Computed values

Within r²SCAN ΔSCF on r²SCAN+rVV10 geometries, a surface Ti atom (bonded to 5 O, and to O of the adsorbate; 1.2 Å below the adsorbate-free surface's top heavy atom; one of 2 alike) beside reacted acetylacetone (enol) (split into C5H7O2 (on Ti) and H (on O)) on clean rutile-TiO$_2$(110) slab (adsorption density 0.87 nm⁻²) (remark: other products may be lower; less sure, as electrons probably drifted into a level that the hole pulls down; less sure for a transition metal in a compound) is found to have a core-level Ti 2p3/2 binding-energy shift (relative to the substrate's own line) of 0.19 eV and a final-state (screening) part of the Ti 2p3/2 shift (relative to the substrate's own line) of -0.06 eV.

the reaction Ru(dmbd)(CO)3* → Ru(dmbd)(CO)2* + CO* on Ru(10-15) precovered with 11.8 H per nm² (1.69 nm² cell, dmbd: 2,3-dimethylbutadiene) was studied in harmonic transition-state theory on optB88-vdW//rev-vdW-DF2 (remark: the same calculation in rev-vdW-DF2 missed its lab check on clean surfaces' barriers; an adsorbed state may be short-lived; it may split as it lands; may be too fast, as any rise to the separated fragments isn't counted), where its log10 of the forward rate constant in s⁻¹ (200 °C) equals 10.4, its log10 of the forward rate constant in s⁻¹ (300 °C) equals 10.7 and its log10 of the forward rate constant in s⁻¹ (400 °C) equals 10.9.

Within PBEsol on HSE06 geometries, a magnesium–tungsten defect pair (Mg$_\text{Hf}$–W$_\text{Hf}$) in monoclinic HfO$_2$ (#14) (charge -2, spin 1, about C1 symmetry, nucleus: W with 7 O at 1.96 to 2.22 Å, part of the defect and with the most spin) (remark: transition-metal guests' couplings missed their lab check; the orbital term is left out, and may be large; the isotropic part lacks core polarization) is found to have an axial ¹⁸³W hyperfine coupling b (A∥ = a + 2b) of 10.2 MHz.

The reaction O-H* + Si(NMe2)4 → O-Si(NMe2)3* + HNMe2 (first ligand exchange) on α-cristobalite SiO2(101) with 4.9 single silanols per nm² (1.63 nm² cell) was studied in r²SCAN+rVV10, where its length of the new Si-O bond in the product equals 1.63 Å.

Within PBEsol ΔSCF on r²SCAN+rVV10 geometries, a C atom (in C2H4; bonded to 2 H and C, and to Ge of the surface) of reacted C2H4 (inserted into a surface Ge-Si bond) on Si0.5Ge0.5(100), with OH on each dimer's Si and H on its Ge, on alternate sides of the row (coverage 0.82 per nm²) (remark: not checked against measurements; one random arrangement of the alloy; other products may be lower) is found to have a core-level C 1s binding-energy shift (relative to C bonded to 2 H and C in gaseous C2H4) of -2.33 eV.

one Co adatom on 0.25 ML I/Cu(111) was studied in r²SCAN+rVV10 (remark: not checked against measurements; the added element's arrangement is assumed), where its hopping diffusion barrier in the easiest direction equals 0.178 eV.

an isolated Nb adatom on the clean p(2×2) buckled-dimer Si(100) surface was studied in HSE06+D3(BJ)//r²SCAN+rVV10 (remark: the same calculation in r2SCAN+rVV10 missed its lab check on metal adatoms; D3's coefficients switch near this geometry), where its adsorption energy from the free atom (negative if bound) equals -5.534 eV.

Within r²SCAN+rVV10, the reaction Hf* + 4 F* + 2 HNMe2(g) → Hf vacancy + HfF2(NMe2)2(g) + 2 HF(g) at a top Hf atom (originally bonded to 6 F) on amorphous HfOF2 (1.39 nm² cell) (remark: this method missed its lab check on which materials etch; one site of one small amorphous model) is found to have an overall reaction energy per atom removed of 5.21 eV.

Within harmonic transition-state theory on r²SCAN+rVV10//rev-vdW-DF2, CH$_3$CH(CH$_3$)NH* → CH$_3$CH(CH$_3$)N* + H* on the Ni/Si-terminated NiSi(010) surface (lattice parameters b < a < c) (remark: the same calculation in rev-vdW-DF2 missed its lab check on barriers) is found to have a log10 of the forward rate constant in s⁻¹ (200 °C) of 2.9, a log10 of the forward rate constant in s⁻¹ (300 °C) of 4.8, a log10 of the forward rate constant in s⁻¹ (400 °C) of 6.1 and a log10 of the backward rate constant in s⁻¹ (300 °C, per site at unit coverages) of 0.6.

interstitial O near the a-HfO$_2$/a-Al$_2$O$_3$ interface (z = 1.8 Å into a-HfO$_2$ (z = 0 at interface 1), bonding neighbors: q = +2, 2 Al + 1 O, and q = -2, 4 Al) was studied in r2SCAN meta-GGA (remark: one site in one model; a metastable level in HSE06; the defect moves or rebonds away from this site; not converged with the cell's size; its depth differs with its charge; the same calculation in HSE06 missed its lab check), where its transition level above valence band of amorphous HfO2 (0/-1) equals 1.19 eV.

Within r2SCAN meta-GGA, an O atom (bonded to 4 Zn; 2.95 Å from the defect) at interstitial H (charge -1; as H on metal; nearest metals Zn at 1.7 Å, Zn at 1.8 Å, Zn at 1.9 Å, Zn at 2.6 Å and Zn at 3.3 Å) in amorphous Ga-Zn oxide (Ga:Zn = 1:2) (remark: such values missed their lab check; a learned potential made the glass; usually not the lowest form at this charge) is found to have a quadrupole coupling C_Q of ¹⁷O of 2.05 MHz and a field-gradient asymmetry η of 0.34.

the short-circuited RuO$_2$(100)/Pca2_1-Hf$_{0.5}$Zr$_{0.5}$O$_2$(001)/RuO$_2$(100) heterostructure with each electrode terminated by its O plane (8 cation planes thick, ordered alloy, rutile RuO2 strained to fit the film, abrupt single-domain model, polarization counted from cubic fluorite, with 1/2 O added and 1/2 H added for each outermost cation at its top interface) was studied in PBEsol on r²SCAN+rVV10 geometries (remark: not checked against measurements; an energy is sensitive to spin), where its energy difference between the polarities (polarized up minus down) equals -0.81 J/m².